First-principles data

compound, case, functional, remark, energy relative to 0.5 perovskite SrTiO3 + 0.5 perovskite SrZrO3 [meV per formula unit]
(111)-oriented SrTiO₃/SrZrO₃ perovskite superlattice, "2:2 cation layers per repeat, no external stress", HSE06 on r2SCAN+rVV10 geometries, not checked against measurements, 92.8